Calculated properties

* Co$_{5}$Ni$_{3}$ in Cmmm, #65, point defect $\mathrm{Rh_{Co}}$ (site 1 of 3), substitution level 1/20: PBEsol density of states within about 0.4 eV of the Fermi level 1.123 states/eV per atom, spin polarisation near the Fermi level -61.83 %, net spin moment of the cell 40.23 μB, largest spin moment on one atom 1.721 μB
* CaZn$_{2}$Al$_{2}$ in I4/mmm, #139: LDA bulk modulus 74 GPa
* InGa2AlS6 in C2/c, neutral S vacancy (next to 1 Al, 1 Ga and 1 In), 40-atom cell: HSE06 calculated widest gap near the Fermi level 1.974 eV, calculated gap between filled and empty levels 1.974 eV
* Cd$_{2}$Sn$_{3}$ZnO$_{6}$ in Cm, #8, point defect $\mathrm{V_{O}}^{0}$ (next to 1 Cd, 2 Sn and 1 Zn), 24 atoms per supercell: r2SCAN+rVV10 calculated widest gap near the Fermi level 1.065 eV, calculated gap between filled and empty levels 1.065 eV
* Zr$_{2}$ZnIn in I4/mmm, #139, (100) face, film 8.7 angstroms in thickness: BEEF-vdW density of states within about 0.2 eV of the Fermi level 0.976 states/eV per atom
* Co$_{4}$ZnAl$_{5}$ in P4/mmm, #123, (110) face, film 8.0 angstroms in thickness: BEEF-vdW (remark: doubtful: it includes the strain energy of another functional's geometry) surface energy 1.80 J/m²
* Ti$_{6}$Sn$_{2}$O in P$\bar{3}$m1, #164: r2SCAN formation energy -0.95 eV per atom
* SrVO$_{3}$ in P2$_{1}$/m, #11: HSE06 (remark: doubtful) calculated widest gap near the Fermi level 2.509 eV
* BaAlSnH in P3m1, (11-20) surface, 9.1 Å film: LDA electron affinity 3.62 eV
* NbWV$_{2}$O$_{8}$ in Cm, #8, point defect $\mathrm{F_{O}}$ (site 4 of 8), substitution level 1/24: r2SCAN lattice constant a 12.52 Å, lattice constant b 3.867 Å, lattice constant c 6.632 Å, mean distance from the doped site to its 4 nearest neighbours 2.188 Å, change in volume per atom 1.160 %
* Si$_{6}$C in I$\bar{4}$m2, #119, point defect $\mathrm{Ge_{Si}}$ (site 4 of 7), 4.17% Ge doping: LDA density of states within about 0.4 eV of the Fermi level 0.058 states/eV per atom
* N2SSeTeY4 in Cm, #8: AK13 hole mass (harmonic mean over directions) 0.593 m_e
* PtCu$_{4}$Ag in C2/m, #12: r2SCAN volume 13.1 Å³ per atom
* LiCN4H2O in P-1, sheet, 1 layer: r2SCAN+D4 ionization energy 5.94 eV
* Lu$_{2}$FeS$_{4}$ in Fd$\bar{3}$m, #227, point defect $\mathrm{Br_{S}}$, substitution level 1/16: PBEsol lattice constant a 10.67 Å, mean distance from the doped site to its nearest neighbour 2.638 Å, change in volume per atom 1.089 %
* Cs2GeSe4SnSr in Cm, #8: PBEsol volume 32.5 Å³ per atom